1. Sc2SnS4 (space group P4/mmm), N substituting for S (next to 4 Sc and 2 Sn), 12.5% N: PBEsol density of states within about 0.4 eV of the Fermi level 0.268 states/eV per atom
2. trigonal RbFeS2O8 (space group P-3), Cl_O defect (4-fold site), sublattice concentration 1/24: r2SCAN+rVV10 (remark: not the ground state) net spin moment of the cell 14 μB, largest spin moment on one atom 3.937 μB
3. rhombohedral NiCu (space group R-3m), V_Cu (q = 0) defect, calculated in a cell of 36 atoms: r2SCAN mean outward shift of the defect site's first shell of neighbours -0.027 Å, largest shift of a host atom 0.034 Å
4. orthorhombic ScTi3 (space group Pmmn), (001) surface plane, 15.7 Å thin film: HSE06 density of states within about 0.2 eV of the Fermi level 0.789 states/eV per atom
5. orthorhombic Ag2FeSnS4 (space group Pmn2_1): r2SCAN (remark: not the ground state) net magnetic moment 0.50 μB/atom
6. cubic PdHg (space group P2_13), (001) surface plane, 13.0 Å thin film: r2SCAN work function 4.47 eV
7. tetragonal MnRh4AuGa2 (space group P4/mmm): PBEsol+DMFT largest lasting moment of a d shell in the paramagnet 3.352 μB, largest instantaneous moment of a d shell 3.570 μB
8. tetragonal BaSr2Fe2O6 (space group I4/mmm): PET-OMat-S (machine-learned potential) (remark: not the ground state) volume 15.1 Å³/atom
9. rhombohedral AuGaS2 (space group R-3m), (11-20) surface plane, 5.4 Å thin film: r2SCAN (remark: doubtful: the cell's symmetry or starting geometry may have kept it from a lower structure) computed smallest direct gap 1.675 eV
10. orthorhombic Ta5Ru6Cu (space group Immm): rev-vdW-DF2 computed band gap 0.00 eV
11. trigonal Co4Ni3Cu3 (space group P3m1), Pt_Ni defect (site 1 of 3), dopant: Pt, 8.33%: PBEsol lattice constant a 2.478 Å, lattice constant c 20.36 Å, mean distance from the doped site to its 12 nearest neighbours 2.511 Å, change in volume per atom 1.361 %
12. monoclinic TaMoS2Te2 (space group Pm): HSE06 density of states within about 0.4 eV of the Fermi level 0.407 states/eV per atom
13. tetragonal AgZn2BO4 (space group I-42m), (100) surface plane, 11.8 Å thin film: HSE06 ionization energy 7.36 eV
14. cubic MgTi2O4 (space group Fd-3m), Ni_Ti defect, dopant: Ni, 12.5%: r2SCAN density of states within about 0.4 eV of the Fermi level 0.237 states/eV per atom, spin polarisation near the Fermi level -4.59 %, net spin moment of the cell 4.023 μB, largest spin moment on one atom 1.656 μB
15. rhombohedral LaRhCuZn (space group R3m), (11-20) surface plane, 4.3 Å thin film: r2SCAN+SOC (remark: doubtful) density of states within about 0.2 eV of the Fermi level 0.571 states/eV per atom
16. tetragonal CaY4Pt5 (space group P4/mmm), (101) surface plane, 6.8 Å thin film: PBEsol density of states within about 0.2 eV of the Fermi level 0.518 states/eV per atom
17. inverse perovskite Ba3SiO, S_O defect, sublattice concentration 1/8: HSE06 (remark: doubtful: it includes the strain energy of another functional's geometry) substitution energy 1.44 eV
18. delta-Al3Ni2, Sc_Al defect (6-fold site), sublattice concentration 1/18: r2SCAN substitution energy 0.86 eV
19. cubic Y4AsSe3 (space group Pm-3m), P_Se defect, sublattice concentration 1/12: r2SCAN (remark: doubtful) substitution energy -0.25 eV
20. tetragonal ordered Mg1.5Zn0.5ScAu (space group P-4m2): r2SCAN+rVV10 density of states within about 0.4 eV of the Fermi level 0.452 states/eV per atom
21. monoclinic LaPbO2Cl (space group P2_1/m), (001) surface plane, 15.8 Å thin film: HSE06 ionization energy 5.75 eV
22. WTiO4 (space group P21212), (100) surface, 11.6 Å film: LDA (remark: doubtful: it includes the strain energy of another functional's geometry) surface energy 1.66 J/m2
23. rhombohedral PdNi3Se6 (space group R3), V_Ni (q = 0) defect (site 2 of 3), pure-element reservoirs, 30-atom supercell: r2SCAN formation energy 1.48 eV
24. orthorhombic dicopper tin trisulfide (space group Imm2), (010) surface plane, 5.7 Å thin film: HSEsol (remark: doubtful: this k-mesh is coarse for a metal) electron affinity 4.47 eV